DFT results

Nb2Cr3Al (R-3m), neutral Nb-on-Cr antisite, 24-atom cell by hybrid DFT (HSE06) => density of states within about 0.4 eV of the Fermi level 0.439 states/eV per atom